DFT results

- amorphous SiO<sub>2</sub> surface with an OH density of 4.1 nm⁻², reaction O-H* + MoCl5 → O-MoCl4* + HCl at a full inhibitor layer of trimethoxy(phenyl)silane (bound by SiPh(OMe)3 + H* → SiC8H11O2* + CH4O; 2.1 per nm²), less one molecule per cell,, 1.45 nm² supercell, gas pressure 10 Pa: transition-state theory on r²SCAN+rVV10 (remark: not checked against measurements; one patch of a glass that a learned potential made; the reference layer relaxed to a lower form; the slab has a lower form; with estimated vibrations) decadic logarithm of the rate constant for release of the gaseous product from the surface in s⁻¹ at 400 °C 12.6, log10 of the probability of reaction per gas-surface collision at 400 °C -4.8